Computed values

Compound; Case; Theory; Distance from Hf to Sb (the 4 nearest Sb) [Å]
zinc-blende gallium(III) antimonide; hafnium atom occupying a gallium lattice site, defect charge of +1; PBEsol; 2.77